Calculated properties

[DFT (PBE)] body-centered cubic tantalum metal: density of states within about 0.2 eV of the Fermi energy = 1.304 states/eV per atom, average vF = 6.117 10⁵ m/s, VRH shear modulus G = 69.60 GPa, Hill Young's modulus EH = 187.4 GPa, c11 = 279.7 GPa, c12 = 165.0 GPa [observed: shear modulus = 68.6 GPa (bcc), Young's modulus = 180 GPa (300 K), C11 = 267 GPa (bcc, single crystal, 298 K), C12 = 154.5 GPa (bcc, 298 K)]